Computed values

## As5 In7 P2 [R3m, no. 160]
PET-OMat-S (machine-learned potential) results
bulk modulus B: 51 GPa